PBEsol ΔSCF on r2SCAN+rVV10 geometries gives a B atom (bonded to 3 C, and to 3 Ir of the surface) of intact adsorbed BMe3 on bare (111)-oriented iridium surface (surface coverage 0.98 nm⁻²) (remark: not checked against measurements; at best metastable, as a reacted form is lower) a core-level B 1s binding-energy shift (relative to B bonded to 3 C in gaseous BMe3, after adding the adsorbate-free surface's work function) of -1.19 eV. HSE06 ΔSCF on r2SCAN geometries gives the complex formed by a B dopant on a Ga site and interstitial Be in wurtzite gallium(III) nitride in P6$_{3}$mc (charge +2, atom: B with 3 N at 1.45 to 1.55 Å and 1 Be at 1.89 Å, part of the defect) (remark: such values missed their lab check, which had only other elements) a ΔE$_{B}$(B 1s) relative to B_Ga (q = 0) of 1.01 eV. HSE06 ΔSCF on r2SCAN geometries gives the complex formed by a Mg dopant on a B site and a B vacancy defect in hexagonal boron nitride (at the measured lattice, charge -2, atom: B with 4 N at 1.54 to 1.63 Å, 1.6 Å from the defect) (remark: such values missed their lab check, which had only other elements) a ΔBE(B 1s) vs. defect-free bulk of -1.65 eV. r2SCAN ΔSCF on r2SCAN+rVV10 geometries gives a B atom (bonded to 4 H, and to Si of the surface) of intact adsorbed BH3 on H-terminated Si$_{0.5}$Ge$_{0.5}$(100)-(2×1) (one H per dimer atom) (surface coverage 0.82 nm⁻²) (remark: not checked against measurements; one random arrangement of the alloy) an E$_{B}$(B 1s) − E$_{B}$(B 1s of B bonded to 3 H in gas-phase BH$_{3}$) of -4.86 eV, a B 1s initial-state shift vs. B bound to 3 H in BH$_{3}$(g) of -1.20 eV and a final-state relaxation contribution to the B 1s chemical shift from boron bonded to 3 hydrogen atoms in the free BH$_{3}$ molecule of -3.66 eV. PBEsol ΔSCF on r2SCAN geometries predicts that the complex formed by a B dopant on a Si site and a Mg dopant on a Si site in α-quartz silicon dioxide (charge -1, atom: B with 3 O at 1.36 to 1.38 Å, part of the defect) (remark: such values missed their lab check, which had only other elements) has a ΔE$_{B}$(B 1s) relative to B_Si (q = -1) of 0.95 eV. PBEsol ΔSCF on r2SCAN geometries gives the complex formed by a B dopant on a Mg site and a Mg vacancy defect in magnesia in Fm-3m (charge -1, atom: B with 3 O at 1.39 to 1.46 Å and 2 Mg at 2.39 Å, part of the defect) (remark: such values missed their lab check, which had only other elements) a ΔE$_{B}$(B 1s) relative to B_Mg (q = +1) of -1.17 eV. HSE06 ΔSCF on r2SCAN geometries predicts that the complex formed by a B dopant on a Si site and an Y dopant on a Hf site in hafnon (hafnium orthosilicate) (charge 0, atom: B with 4 O at 1.38 to 1.54 Å, part of the defect) (remark: such values missed their lab check, which had only other elements) has a ΔE$_{B}$(B 1s) relative to B_Si (q = -1) of 1.16 eV. PBEsol ΔSCF on r2SCAN+rVV10 geometries gives a B atom (bonded to 3 F, and to O of the surface) of intact adsorbed BF3 on pristine (-111) facet of m-ZrO$_{2}$ (surface coverage 0.75 nm⁻²) (remark: not checked against measurements) an E$_{B}$(B 1s) − E$_{B}$(B 1s of B bonded to 3 F in gas-phase BF$_{3}$) of -3.86 eV. HSE06 ΔSCF on r2SCAN geometries predicts that the complex formed by a B dopant on an Al site and a Be dopant on an Al site in 2H-aluminum nitride (charge -1, atom: B with 4 N at 1.62 to 1.73 Å, part of the defect) (remark: such values missed their lab check, which had only other elements) has a ΔE$_{B}$(B 1s) relative to B_Al (q = 0) of -0.65 eV.